At the DFT-r2SCAN level, one impact of a neutral 25 eV Cl atom on clean Si(100)-p(2×2) with buckled dimers (normal incidence, aimed 0.1 Å from the topmost Si atom, impact parameters 0.10 Å to top-layer Si and 1.82 Å to Si lying 1.4 Å below the top, slab temperature 0 K) (remark: not checked against measurements; one trajectory, not a mean) shows a lasting energy change (of the relaxed slab holding the Cl and whatever left it, at rest, over the untouched slab and the free projectile) of 3.67 eV.